Q: What does r2SCAN+rVV10 give for an N atom (in C8H24N4Ta; bonded to 2 C and Ta; N-C 1.46 Å, N-Ta 1.99 Å) of the adsorbed product of the step Ta(NMe2)5 → Ta(NMe2)4* + NMe2* on clean m-HfO2(-111) (coverage = 0.76/nm2) (remark: the product may have lower forms)?
A: The height above the adsorbate-free surface's top heavy atom is 3.1 Å.

Q: What does r2SCAN+rVV10 give for a Si atom (bonded to 2 H and 2 Cl, and to 2 N of the surface) of intact adsorbed SiH2Cl2 on Si3N4(10-10) (β phase, NH2: 4.5 nm⁻², NH: 4.5 nm⁻²) (coverage = 0.76/nm2)?
A: The height above the adsorbate-free surface's top heavy atom is 0.7 Å.

Task: estimate the r2SCAN+rVV10 result for an F atom (in C4F6; bonded to C; F-C 1.30 Å) of reacted hexafluorobutadiene (rearranged) on bare anatase-phase TiO2 (101) substrate (coverage = 0.86/nm2) (remark: other products may be lower).
Answer: height above the adsorbate-free surface's top heavy atom 3.0 Å